Calculated properties

Formula  Space group  Case  Method  Remark  Result
(110) face of tungsten, initially clean, with 14.2 O per nm² added  -  one impact of a neutral 15 eV Ar atom, normally incident, straight-line path 1.43 Å from one O at a height of 1.2 Å above the top and 1.75 Å from a second O at a height of 1.2 Å above the top, Ts = 0 K, depth positive into the host from its highest atom, negative above  r2SCAN molecular dynamics  one trajectory, not a mean  ΔPE at 1.3 fs -0.04 eV; ΔPE at 8.9 fs 0.10 eV; ΔPE at 16.6 fs 1.27 eV; ΔPE at 26.2 fs 5.78 eV; ΔPE at 43.8 fs 11.65 eV; ΔPE at 45.7 fs 11.12 eV
a-InGaZnO₄  -  reaction Ga-O + NH3 → Ga-NH2 + H-O of one molecule with one Ga-O bond, single reaction site chosen for low E_product, 1.85 Å bond, first shell of attacked Ga: 5 O, of leaving O: 1 Ga and 2 In, θ at O = 97° and 150° relative to the bond  transition-state theory on r2SCAN+rVV10  not checked against measurements; a learned potential made the glass; other bonds change too; the search is unsure in glasses with a metal; the attacked bond doesn't fully break; includes a lasting rearrangement of the glass; no tunnelling or back reaction  log10 of the reaction rate per bond in s⁻¹ at 400 °C, in equilibrium with the gas at 1 bar -4.5; log10 of the reaction rate per bond in s⁻¹ at 900 °C, in equilibrium with the gas at 1 bar -0.4
In-Ga-Zn oxide (amorphous, 10:1:1 metal atomic ratio)  -  In atom (bonded to 6 O at 2.13 to 2.23 Å), quenched structure 6, no defects  r2SCAN  such values missed their lab check, which had only other elements; a learned potential made the glass; the sign means little, as η is near 1  ¹¹⁵In nuclear quadrupole coupling constant (C_Q) 91 MHz; ηQ 0.98
rutile titania  P4₂/mnm  gadolinium substituting for titanium  DD-RSH-CAM  this method missed its lab check; 4f levels left out  (+/-) transition level below the conduction band 3.05 eV
Al₃Ru₂  I4/mmm  rhodium diffusion by exchange with a vacancy, Ru sublattice, paired with V_Ru, rich limits at the elemental references or the onset of spontaneous vacancy formation, other compounds not considered  optB86b-vdW on r2SCAN geometries  the same calculation in r2SCAN missed its lab check; an upper bound; diffusion in real samples may be far faster  activation energy for diffusion including vacancy formation in the ruthenium-rich limit 5.41 eV; activation energy for diffusion including vacancy formation in the aluminum-rich limit 3.74 eV
germanium  Fd3̄m  (111) cleavage, interlayer spacing 2.46 Å at the cleavage plane  PBEsol on rescaled r2SCAN geometries  not checked against measurements  ideal work of separation to form two surfaces relaxed with (1×1) periodicity 2.45 J/m^2; unrelaxed cleavage energy (total for both faces) 2.46 J/m^2; peak cohesive stress in unrelaxed cleavage, approximated by the stress at r2SCAN's peak-stress opening 16.4 GPa
gallium(III) nitride  -  scandium substituting for gallium paired with manganese substituting for gallium, charge 0, spin 2, about Cs symmetry, nucleus: Ga with 4 N at 1.92 to 1.95 Å, 3.22 Å from the atom with the most spin, mean of 2 alike  HSE06  the isotropic part lacks core polarization  principal value of A(⁶⁹Ga) closest to zero 13.8 MHz; ⁶⁹Ga principal hyperfine coupling constant (second largest in magnitude) 14.7 MHz; ⁶⁹Ga A-tensor eigenvalue of largest magnitude 17.3 MHz
Zn and Hf co-doped wurtzite Al₀.₆₇Sc₀.₃₃N (8.33% and 8.33% of cation sites, respectively)  -  zero stress, single Al₂₄Sc₁₆Hf₄Zn₄N₄₈ SQS, homogeneous polarization switching via the nonpolar h-BN-like phase  LDA  the same calculation in r2SCAN+rVV10 missed its lab check; real films switch at far lower fields  ideal coercive field from the steepest point of the switching energy profile, forward 3.3 MV/cm; backward intrinsic coercive field (maximum-slope estimate from the switching path) 1.9 MV/cm
cubic Y2O3  Ia-3  N on O's site next to N on O's site, charge +3, spin 1/2, about C1 symmetry, nucleus: N with 1 N at 1.18 Å and 3 Y at 2.42 to 2.78 Å, part of the defect, 1.18 Å from the atom with the most spin  HSE06  -  l = 1 component of the spin population in the atom's PAW sphere 0.264 electrons
N₂H₄* → 2 NH₂* on Cp-precovered Ir(211) (1.6 Cp/nm²)  -  1.82 nm² surface supercell  optB88-vdW//rev-vdW-DF2  not checked against measurements  reaction energy for separately adsorbed reactants and products -2.52 eV
amorphous In-Ga oxide (In:Ga = 2:1)  -  O atom (bonded to 1 In and 2 Ga; 2.55 Å from the defect) at an O vacancy holding one H (charge -1; as H on metal; the missing O was bonded to 4 In; nearest metals In at 2.1 Å, In at 2.2 Å, In at 2.3 Å, In at 2.4 Å and Ga at 2.7 Å)  r2SCAN  not checked against measurements; a learned potential made the glass; it may ionize in a larger cell; metals trap two of the electrons, and in HSE06 such forms are almost never as stable as charge +1; without the cell's charged background, about 0.2 eV higher per unit of positive charge; with the core hole its sign may differ  initial-state O 1s core-level binding energy shift relative to the O average in the defect-free film 0.17 eV; change in the atom's initial-state O 1s binding energy on introducing the defect 0.04 eV
beta-gallia  -  oxygen self-interstitial paired with aluminum substituting for gallium, charge +1, at a 6-fold site of Ga and a 3-fold site of O, C1 symmetry, atom: the defect's Al, with 6 O as neighbours  r2SCAN  -  maximum eigenvalue of the atom's 3×3 on-site Hessian block (all other atoms frozen) 24.6 eV/Å²; on-site IFC (intermediate axis, other atoms fixed) 17.8 eV/Å²; on-site force constant along the softest direction (all other atoms fixed) 16.7 eV/Å²